First-principles data

We ran r²SCAN+rVV10//rev-vdW-DF2 on Mo(acac)2 adsorbed on Mo(111) (acac: acetylacetonate) (remark: the same calculation in rev-vdW-DF2 missed its lab check) and found that its formation energy referenced to solid Mo and gas-phase CH4, H2O and H2 is 5.78 eV. When substitutional Zn on an Al site near the amorphous Al2O3/amorphous InGa3Zn2O8 interface (1.3 Å into the amorphous Al2O3 from interface 2, at a site bonded to 4 O, Fermi level at the VBM of amorphous InGa3Zn2O8, against hcp Zn and fcc Al) is calculated with HISS (remark: one site in one model; a hybrid's energy for a metal is a doubtful reference; not checked against measurements), the E_f (q = +1) is 4.92 eV and the E_f (q = -1) is 7.94 eV. When interstitial O near the interface of amorphous Al2O3 on amorphous SiO2 (5.6 Å into the amorphous SiO2 from interface 1, bonded to 1 O + 1 Si at charge +1, bonded to 2 Si at charge -2, Fermi level at the VBM of amorphous Al2O3, against O2 molecules) is calculated with HISS (remark: one site in one model; not converged with the cell's size; not checked against measurements), the E_f (q = +1) is -0.30 eV, the E_f (q = 0) is 0.39 eV and the E_f (q = -1) is 4.77 eV. When Al(Me-amd)Cl adsorbed on Al/Cu-terminated θ-CuAl2(101) (Me-amd: N,N'-dimethylacetamidinate) is calculated with optB88-vdW//rev-vdW-DF2 (remark: the same calculation in rev-vdW-DF2 missed its lab check), the formation energy w.r.t. Al(s) + CH4(g) + NH3(g) + HCl(g) + H2(g) is 0.71 eV. When C on Hf's site near the interface of monoclinic HfO2(001) on amorphous SiO2 (0.4 Å into the monoclinic HfO2 from interface 2, at a site bonded to 7 O, Fermi level at the VBM of monoclinic HfO2, against graphite and hcp Hf) is calculated with DFT-HSE06 (remark: one site in one model; includes a wider rearrangement of the stack; a hybrid's energy for a metal is a doubtful reference; not checked against measurements), the E_f (q = +2) is 5.49 eV, the E_f (q = +1) is 6.64 eV and the E_f (q = 0) is 7.66 eV. When interstitial O near the interface of amorphous SiO2 on amorphous InGaZnO4 (model 2) (4.0 Å into the amorphous InGaZnO4 from interface 2, bonded to 2 In + 1 Zn at charge +1, bonded to 2 In + 1 Zn at charge -2, Fermi level at the VBM of amorphous InGaZnO4, against O2 molecules) is calculated with DFT-HSE06 (remark: one site in one model; the defect moves or rebonds away from this site; not converged with the cell's size; not checked against measurements), the E_f (q = -2) is 4.24 eV. When arsenic vacancy (V_As) in the vicinity of the Al2O3/In0.5Ga0.5As(110) interface (5.0 Å into the In0.5Ga0.5As from interface 1, the upper (110) face of In0.5Ga0.5As against Al2O3, at a site bonded to 2 Ga + 2 In, Fermi level at the VBM of In0.5Ga0.5As, against grey As) is calculated with DFT-r2SCAN (remark: one site in one model; includes a wider rearrangement of the stack; not checked against measurements), the E_f (q = +1) is 2.44 eV and the E_f (q = -1) is 2.98 eV. We ran DFT-r2SCAN on interstitial hydrogen near the SiO2/Si(110) heterointerface (4.4 Å into the amorphous SiO2 from interface 1, bonded to 1 O at charge +1, bonded to 1 Si at charge -1, Fermi level at the VBM of Si, against H2 molecules) (remark: one site in one model; its depth differs with its charge; not checked against measurements) and found that its E_f (q = +1) is 1.11 eV. We ran optB88-vdW//rev-vdW-DF2 on adsorbed SiH3SiH2 on tetragonal WSi2(112) (Si termination, 12.9 O/nm² preadsorbed) (1.24 nm² cell) (remark: the same calculation in rev-vdW-DF2 missed its lab check on clean surfaces; the surface itself rearranges; may include a further rebuilding of the surface) and found that its formation energy with SiH4(g) and H2(g) as reference states is -0.43 eV and its change in adsorption energy relative to the clean surface (positive = weaker binding) is 0.55 eV. We ran PBEsol on r²SCAN geometries on a neutral missing molybdenum atom (V_Mo) in molybdenum silicide (Mo3Si) in Pm-3n (rich limits set by the pure elements or spontaneous vacancies, ignoring other compounds) (remark: not checked against measurements) and found that its formation energy under Mo-rich conditions is 2.33 eV and its formation energy under Si-rich conditions is 1.83 eV. When missing O atom near the interface of amorphous Y2O3 with amorphous SiO2 (0.7 Å into the amorphous Y2O3 from interface 1, at a site bonded to 1 Si + 3 Y, Fermi level at the VBM of amorphous Y2O3, against O2 molecules) is calculated with DFT-HSE06 (remark: one site in one model; a nearby site is lower; a lower state of another sort isn't counted; a lower structure may be missing; not checked against measurements), the E_f (q = +2) is 1.62 eV. We ran rev-vdW-DF2 on CH2C(CH)CH2/NiAl(100) (Al-terminated) (remark: this method missed its lab check) and found that its formation energy with CH4(g) and H2(g) as reference states is 2.09 eV.